DFT results

crystal  symmetry  system  theory  remark  result
half-monolayer (2×1) phase of O in triply coordinated sites on Mo(110)  -  C atom (bonded to 2 H and C, and to 2 Mo of the surface) of intact adsorbed C2H4, at a coverage of 0.89/nm²  r²SCAN ΔSCF on r²SCAN+rVV10 geometries  not checked against measurements; a bond of the surface opens  core-level C 1s binding-energy shift (relative to C bonded to 2 H and C in gaseous C2H4, after adding the adsorbate-free surface's work function) -2.02 eV; initial-state part of the C 1s shift (relative to C bonded to 2 H and C in gaseous C2H4, after adding the adsorbate-free surface's work function) 1.47 eV; final-state (screening) part of the C 1s shift (relative to C bonded to 2 H and C in gaseous C2H4, after adding the adsorbate-free surface's work function) -3.49 eV
Si(111) slab with every first-layer Si singly terminated by H  -  C atom (in C5H9O2; bonded to 3 H and C; one of 2 alike) of reacted acetylacetone (enol) (turned into C5H9O2 (with H from the slab, on Si)), at a coverage of 0.87/nm²  PBEsol ΔSCF on r²SCAN+rVV10 geometries  not checked against measurements; other products may be lower  core-level C 1s binding-energy shift (relative to C bonded to 3 H and C in gaseous Hacac, 1.50 Å from its heavy neighbour) -1.52 eV
bare Ru(0001)  -  C atom (in C10H9Ru; bonded to 2 C and Ru, and to Ru of the surface) of reacted RuCp2 (split into C10H9Ru (on Ru) and H (on Ru)), coverage 0.99 per nm²  RPBE ΔSCF on r²SCAN+rVV10 geometries  not checked against measurements; other products may be lower  core-level C 1s binding-energy shift (relative to C bonded to H, 2 C and Ru in gaseous RuCp2, after adding the adsorbate-free surface's work function) -0.90 eV
clean NiAl(110) surface  -  C atom (in CO; bonded to O, and to Ni of the surface) of reacted CO2 (split into O (on Al and Ni) and CO (on Ni)), at a coverage of 1.08/nm²  PBEsol ΔSCF on r²SCAN+rVV10 geometries  not checked against measurements; other products may be lower  core-level C 1s binding-energy shift (relative to C bonded to 2 O in gaseous CO2, after adding the adsorbate-free surface's work function) -6.35 eV
bare amorphous InGaZnO4  -  C atom (in C5HF6O2; bonded to 3 F and C; one of 2 alike) of reacted hexafluoroacetylacetone (enol) (split into C5HF6O2 (on In and Zn) and H (on O)), coverage 0.86 per nm²  r²SCAN ΔSCF on r²SCAN+rVV10 geometries  not checked against measurements; one small patch, and a learned potential made the glass; other products may be lower; less sure, as electrons probably drifted into a level that the hole pulls down  core-level C 1s binding-energy shift (relative to C bonded to 3 F and C in gaseous Hhfac, 1.32, 1.34, 1.35 and 1.54 Å from its heavy neighbours) -0.64 eV; final-state (screening) part of the C 1s shift (relative to C bonded to 3 F and C in gaseous Hhfac, 1.32, 1.34, 1.35 and 1.54 Å from its heavy neighbours) -1.10 eV
p(2×2)-O/Ir(111) (0.25 ML, fcc hollow)  -  C atom (in C2H5; bonded to 2 H and C, and to Ir of the surface) of reacted ZnEt2 (split into C2H5Zn (on Ir) and C2H5 (on Ir)), at a coverage of 0.98/nm²  PBEsol ΔSCF on r²SCAN+rVV10 geometries  not checked against measurements; other products may be lower  core-level C 1s binding-energy shift (relative to C bonded to 2 H, C and Zn in gaseous ZnEt2, after adding the adsorbate-free surface's work function) -0.99 eV
hydroxylated wurtzite ZnO(0001) (5.6 bridging OH/nm²)  -  C atom (bonded to N and 2 C) of intact adsorbed aniline, at a coverage of 0.92/nm²  r²SCAN ΔSCF on r²SCAN+rVV10 geometries  not checked against measurements; the slab has an unscreened polarization field; a bond of the surface opens  core-level C 1s binding-energy shift (relative to C bonded to N and 2 C in gaseous aniline) -1.57 eV; initial-state part of the C 1s shift (relative to C bonded to N and 2 C in gaseous aniline) -0.09 eV; final-state (screening) part of the C 1s shift (relative to C bonded to N and 2 C in gaseous aniline) -1.48 eV
bare Cu(111)  -  C atom (bonded to H and 2 N) of intact adsorbed imidazole, coverage 1.14 per nm²  r²SCAN ΔSCF on r²SCAN+rVV10 geometries  not checked against measurements  core-level C 1s binding-energy shift (relative to C bonded to H and 2 N in gaseous imidazole, after adding the adsorbate-free surface's work function) -0.59 eV; initial-state part of the C 1s shift (relative to C bonded to H and 2 N in gaseous imidazole, after adding the adsorbate-free surface's work function) 2.18 eV; final-state (screening) part of the C 1s shift (relative to C bonded to H and 2 N in gaseous imidazole, after adding the adsorbate-free surface's work function) -2.77 eV
amorphous Al2O3 with 7.2 OH per nm²  -  C atom (bonded to 3 H and Al; one of 2 alike) of intact adsorbed AlHMe2, coverage 0.90 per nm²  HSE06 ΔSCF on r²SCAN+rVV10 geometries  not checked against measurements; one small patch, and a learned potential made the glass; the surface is metastable, as it has a lower form; a bond of the surface opens  core-level C 1s binding-energy shift (relative to C bonded to 3 H and Al in gaseous AlHMe2) -1.42 eV
dehydrated a-SiO2 (strained, exposed Si sites, 1.4 free OH nm⁻²)  -  C atom (bonded to H and 2 C; one of 5 alike) of intact adsorbed aniline, at a coverage of 0.69/nm²  PBEsol ΔSCF on r²SCAN+rVV10 geometries  not checked against measurements; one small patch, and a learned potential made the glass; the surface is metastable, as it has a lower form  core-level C 1s binding-energy shift (relative to C bonded to H and 2 C in gaseous aniline, 1.39 and 1.40 Å from its heavy neighbours) 0.74 eV
adsorbate-free W (110) facet  -  C atom (bonded to 2 C and S, and to W of the surface) of intact adsorbed PhSH, at a coverage of 0.88/nm²  RPBE ΔSCF on r²SCAN+rVV10 geometries  not checked against measurements; at best metastable, as a reacted form is lower  core-level C 1s binding-energy shift (relative to C bonded to 2 C and S in gaseous PhSH, after adding the adsorbate-free surface's work function) -1.64 eV
pristine CoSi2(111) terminated by a complete Si–Co–Si triple layer  -  C atom (bonded to 3 H and C; one of 2 alike) of intact adsorbed acetone, at a coverage of 0.91/nm²  RPBE ΔSCF on r²SCAN+rVV10 geometries  not checked against measurements; a bond of the surface opens  core-level C 1s binding-energy shift (relative to C bonded to 3 H and C in gaseous acetone, after adding the adsorbate-free surface's work function) -1.77 eV
SiO2 on 4H-SiC(0001) and (000-1) (model 2)  -  C atom (bonded to 4 Si at 1.85 to 1.89 Å; 0.7 Å into the 4H-SiC from the interface at the C face (000-1) of 4H-SiC) in a stack  PBEsol ΔSCF on HSE06 geometries  atoms' shifts narrowly missed their lab check; one small model of the interface  core-level C 1s binding-energy shift (relative to the mean line inside the 4H-SiC) 0.31 eV; initial-state part of the C 1s shift (relative to the mean line inside the 4H-SiC) 0.08 eV; final-state (screening) part of the C 1s shift (relative to the mean line inside the 4H-SiC) 0.23 eV
4H-carborundum  -  V_C–P_C center, 4H polytype, charge -1, on the C site with 4 Si at 1.88 to 1.90 Å, atom: C with 4 Si at 1.84 to 2.29 Å, 3.0 Å from the defect  r²SCAN ΔSCF  such values missed their lab check  core-level C 1s binding-energy shift (relative to the same site in the perfect crystal) -1.15 eV; core-level C 1s binding-energy shift (relative to the mean over C's sites in the perfect crystal) -1.17 eV; initial-state part of the C 1s shift (relative to the same site in the perfect crystal) -0.81 eV; final-state (screening) part of the C 1s shift (relative to the same site in the perfect crystal) -0.34 eV
bare (0001)-oriented β-Si3N4 surface  -  C atom (bonded to H and 2 C, and to N of the surface; C-C 1.55 to 1.57 Å, C-surface N 1.49 Å) of intact adsorbed aniline, at a coverage of 0.67/nm²  PBEsol ΔSCF on r²SCAN+rVV10 geometries  not checked against measurements; the surface is metastable, as it has a lower form  core-level C 1s binding-energy shift (relative to C bonded to H and 2 C in gaseous aniline, 1.39 and 1.39 Å from its heavy neighbours) 2.02 eV
diamond-cubic Ge  Fd-3m  C on Ge's site next to N on Ge's site, at the measured lattice, charge -1, atom: C with 3 Ge at 1.94 Å, part of the defect  HSE06 ΔSCF on r²SCAN geometries  such values missed their lab check; one k-point can split like atoms by about 0.3 eV  core-level C 1s binding-energy shift (relative to C on Ge's site at charge 0) -1.93 eV
adsorbate-free Rh (111) facet  -  C atom (bonded to 2 H and 2 C) of intact adsorbed EtCOOH, at a coverage of 1.01/nm²  RPBE ΔSCF on r²SCAN+rVV10 geometries  not checked against measurements; the hole is probably overscreened in this small cell; a charge-transfer final state, so the main line may lie higher  core-level C 1s binding-energy shift (relative to C bonded to 2 H and 2 C in gaseous EtCOOH, after adding the adsorbate-free surface's work function) -0.51 eV
Al2O3 on 4H-SiC(0001)  -  C atom (bonded to 3 Si at 1.87 to 1.90 Å and 1 Al at 1.99 Å; 3.0 Å from the defect's centre; 0.8 Å into the 4H-SiC from the interface at the C face (000-1) of 4H-SiC) at a C dangling bond (backed by three Si) (charge 0; spin moment 1 μB; 1.1 Å into the 4H-SiC from the interface at the C face (000-1) of 4H-SiC) in a stack  HSE06 ΔSCF  atoms' shifts narrowly missed their lab check; one small model of the interface; the mean of any spin-split line  core-level C 1s binding-energy shift (relative to the mean line inside the 4H-SiC without the defect) 0.11 eV
clean AlN(10-10) surface  -  C atom (in C4H13N2Si; bonded to 3 H and N; one of 4 alike) of reacted SiH(NMe2)3 (split into C4H13N2Si (on Al and N) and C2H6N (on Al)), at a coverage of 1.08/nm²  HSE06 ΔSCF on r²SCAN+rVV10 geometries  not checked against measurements; other products may be lower  core-level C 1s binding-energy shift (relative to C bonded to 3 H and N in gaseous SiH(NMe2)3) -0.23 eV
Si0.5Ge0.5(100), with OH on each dimer's Si and H on its Ge, on alternate sides of the row  -  C atom (in CO2; bonded to 2 O, and to Ge of the surface) of reacted CO2 (inserted into a surface Ge-Si bond), coverage 0.82 per nm²  HSE06 ΔSCF on r²SCAN+rVV10 geometries  not checked against measurements; one random arrangement of the alloy; other products may be lower; less sure, as electrons probably drifted into a level that the hole pulls down  core-level C 1s binding-energy shift (relative to C bonded to 2 O in gaseous CO2) -5.73 eV
OH-terminated amorphous HfO2 (6.7 OH nm⁻²)  -  C atom (bonded to 3 F and C) of intact adsorbed CF3COOH, at a coverage of 0.84/nm²  r²SCAN ΔSCF on r²SCAN+rVV10 geometries  not checked against measurements; one small patch, and a learned potential made the glass; at best metastable, as a reacted form is lower; a bond of the surface opens  core-level C 1s binding-energy shift (relative to C bonded to 3 F and C in gaseous CF3COOH) -2.50 eV; initial-state part of the C 1s shift (relative to C bonded to 3 F and C in gaseous CF3COOH) -1.24 eV; final-state (screening) part of the C 1s shift (relative to C bonded to 3 F and C in gaseous CF3COOH) -1.26 eV
clean (010) face of orthorhombic NiSi (Pnma, shortest axis b)  -  C atom (in C2F3O; bonded to 3 F and C) of reacted CF3COOH (split into OH (on Si) and C2F3O (on Ni and Si)), at a coverage of 0.89/nm²  r²SCAN ΔSCF on r²SCAN+rVV10 geometries  not checked against measurements; the thin slab distorts; the surface is metastable, as it has a lower form; other products may be lower  core-level C 1s binding-energy shift (relative to C bonded to 3 F and C in gaseous CF3COOH, after adding the adsorbate-free surface's work function) -3.49 eV; initial-state part of the C 1s shift (relative to C bonded to 3 F and C in gaseous CF3COOH, after adding the adsorbate-free surface's work function) -0.89 eV; final-state (screening) part of the C 1s shift (relative to C bonded to 3 F and C in gaseous CF3COOH, after adding the adsorbate-free surface's work function) -2.60 eV
hydroxylated monoclinic ZrO2 (-111) facet with 4.5 μ-OH groups per nm²  -  C atom (in C3H7Cl2Si; bonded to 3 H and C) of reacted Si(nPr)Cl3 (split into C3H7Cl2Si (on O and Zr) and Cl (on Zr)), at a coverage of 0.75/nm²  PBEsol ΔSCF on r²SCAN+rVV10 geometries  not checked against measurements; other products may be lower  core-level C 1s binding-energy shift (relative to C bonded to 3 H and C in gaseous Si(nPr)Cl3) -1.58 eV
clean RuAl(110) surface  -  C atom (bonded to 3 H and Si; one of 3 alike) of intact adsorbed SiMe3(OMe), at a coverage of 1.00/nm²  r²SCAN ΔSCF on r²SCAN+rVV10 geometries  not checked against measurements; at best metastable, as a reacted form is lower; the hole is probably overscreened in this small cell; a charge-transfer final state, so the main line may lie higher  core-level C 1s binding-energy shift (relative to C bonded to 3 H and Si in gaseous SiMe3(OMe), after adding the adsorbate-free surface's work function) 0.28 eV; final-state (screening) part of the C 1s shift (relative to C bonded to 3 H and Si in gaseous SiMe3(OMe), after adding the adsorbate-free surface's work function) -1.14 eV
diamond (carbon)  -  H_i–C_i center, charge -1, atom: C with 3 C at 1.31 to 1.41 Å, bonded to the defect's own C  HSE06 ΔSCF on r²SCAN geometries  such values missed their lab check  core-level C 1s binding-energy shift (relative to the perfect crystal) -6.44 eV